| formula | space group | case | method | distance from F to its nearest atom (in the bulk, charge -1) [Å] | Löwdin charge of F (in the bulk, charge -1) [e] |
|---|---|---|---|---|---|
| InP | F4̄3m | F_i at the 90° In-core Shockley partial, Burgers vector 1/6⟨112⟩, line along ⟨110⟩, glide plane (111), core structure: glide set, with the double-period reconstruction, one defect per 16.7 Å of line | r²SCAN | 2.41 | -0.54 |